Calculated properties

compound & symmetry & system & theory & remark & result \\
\hline
otherwise H-saturated Ge(110) & - & reaction F* + H* → HF(g) (recombinative desorption) at two bonded surface atoms (Ge-F and Sn-H), 1.36 nm² supercell & RPBE//r²SCAN+rVV10 & not checked against measurements & ΔE$_{rxn}$ (separated products) 0.71 eV; energy change of reaction up to the adsorbed products 0.69 eV; ΔE$_{des}$ of the gaseous product 0.02 eV \\
the reaction Ru(acac)3* → Ru(CH3C(O)CHC(CH2)O)(acac)2* + H* on Ru(0001) precovered with 13.2 Al per nm² & - & 1.59 nm² cell, acac: acetylacetonate & harmonic transition-state theory on rev-vdW-DF2 & this method missed its lab check on clean surfaces' barriers; the surface itself rearranges; the search may have missed a lower arrangement of the layer; may be too fast, as any rise to the separated fragments isn't counted & log10(k$_1$/s⁻¹), forward step, T = 200 °C 6.9; log10(k$_1$/s⁻¹), forward step, T = 300 °C 7.9; log10(k$_1$/s⁻¹), forward step, T = 400 °C 8.6; log10 of the reactive uptake coefficient per gas-surface collision at T = 300 °C 0.0 \\
a single Au adatom on W(110) under 1.5% of biaxial tension & - & - & r²SCAN+rVV10 & not checked against measurements & adatom migration barrier for hopping in the most favourable direction 0.262 eV \\
Ir(C$_2$H$_4$)(acac)* → Ir(C$_2$H$_4$)* + acac* on Ir(100) & - & acac: acetylacetonate & optB88-vdW//rev-vdW-DF2 & the same calculation in rev-vdW-DF2 missed its lab check; the saddle is mainly another motion than the bond's breaking & activation barrier relative to the adsorbed reactant 0.24 eV \\
oxidation by aqueous H$_2$SO$_5$ of the Si–Si bond in silicon modeled as a Si(SiH$_3$)$_2$F–SiH$_3$ cluster & - & 3 additional explicit water molecules, 1 M preassociated etchant, stepwise oxidation & PBE0-D3(BJ)/SMD//B3LYP-D4 & this method missed its lab check & activation free energy at 25 °C (largest rise from the reactants or any earlier minimum) 98.4 kJ/mol; log10 of the reaction rate per bond in 1/s from the Eyring equation at 25 °C with the preassociated etchant complex at 1 M -4.5 \\
α-alumina & R$\bar{3}$c & complex of a carbon atom occupying an oxygen lattice site and an yttrium atom occupying an aluminum lattice site (CO–YAl), charge +1, spin 1/2, about C1 symmetry, nucleus: Y with 6 O at 2.06 to 3.06 Å and 1 C at 2.49 Å, part of the defect, 2.49 Å from the atom with the most spin & DD-PBE0 on HSE06 geometries & a lower, rearranged state exists & ∫(ρ↑ − ρ↓) dV over the atom's Voronoi cell 0.042 electrons \\
the gas-phase protolysis PtF5I + HI → PtF4I2 + HF & - & - & transition-state theory with Eckart tunneling on ωB97M-V//ωB97X-D3(BJ) & this method missed its lab check on rates; in ωB97M-V at 300 °C it's limited by collisions, so only an upper bound; a lower saddle may exist; one step's saddle wasn't found in DFT; overstated, as the saddle lies below the reactants; strong spin-orbit coupling is left out & base-10 logarithm of the high-pressure-limit probability of reaction per collision at 100 °C 0.0; base-10 logarithm of the high-pressure-limit probability of reaction per collision at 200 °C 0.0; base-10 logarithm of the high-pressure-limit probability of reaction per collision at 300 °C 0.0; base-10 logarithm of the high-pressure-limit probability of reaction per collision at 400 °C 0.0 \\
wurtzite GaN & P63mc & Cd on Ga's site next to a vacancy of N, charge 0, atom: Cd with 3 N at 2.24 Å and 3 Ga at 2.84 to 2.87 Å, part of the defect & HSE06 ΔSCF on r²SCAN geometries & such values missed their lab check, which had only other elements & Cd 3d core-level binding energy shift relative to substitutional Cd on the Ga site in charge state -1 1.12 eV \\